First-principles data

At the MACE-MPA-0 (machine-learned potential) level, Pb substituting for Al (Pb_{Al}) in Nb₆AlSiC₄ [P-6m2] (1 out of 4) shows a substitutional energy of 1.18 eV.
At the PBE0@PBE level, rutile germanium dioxide(100) surface [P4₂/mnm] (thickness t = 4.4 Å) shows an IP of 10.38 eV.
At the LDA level, C substituting for N (C_{N}) (site 3 of 4) in Ti₂NbN₃ [Pmmm] (doped with 8.33% carbon) shows a N(E) within ~0.4 eV of EF of 0.433 states/eV per atom.
According to HSE06, the (010) surface of TaVO5 [P21/m] (5.6 Å film) has a computed band gap of 3.50 eV.